When a Ge dangling bond (backed by three Ge) near the interface of Al2O3 on Ge(001) (0.7 Å into the Ge from interface 1, the upper (001) face of Ge against Al2O3, total charge +1, reaction: Ge-H → bare Ge + H in a nearby bond) is calculated with HSE (remark: one path at one site in one model; the bonds that change differ from those named; an end point may not be fully relaxed; the path dips below its start; not checked against measurements), the energy of the initial state relative to the neutral passivated site alone and a hole at the valence edge of Ge is 0.50 eV.